{"formula": "ordered Na1.25Li0.75Te", "sg": "P-43m, No. 215", "xc": "PBEsol", "speed of sound (longitudinal, polycrystalline) [km/s]": 3.401, "polycrystalline transverse sound velocity [km/s]": 1.829, "Debye temperature derived from elastic moduli [K]": 198.9}
{"formula": "SrB6", "sg": "Pm-3m", "xc": "PBEsol", "speed of sound (longitudinal, polycrystalline) [km/s]": 9.306, "polycrystalline transverse sound velocity [km/s]": 5.670, "Debye temperature derived from elastic moduli [K]": 854.2, "measured": "Debye temperature = 889 K"}
{"formula": "Sr4H4BrCl3", "sg": "I4mm", "xc": "PBEsol", "speed of sound (longitudinal, polycrystalline) [km/s]": 4.402, "polycrystalline transverse sound velocity [km/s]": 2.520, "Debye temperature derived from elastic moduli [K]": 310.2}
{"formula": "A15 V3As", "xc": "PBEsol", "speed of sound (longitudinal, polycrystalline) [km/s]": 7.058, "polycrystalline transverse sound velocity [km/s]": 3.971, "Debye temperature derived from elastic moduli [K]": 562.7}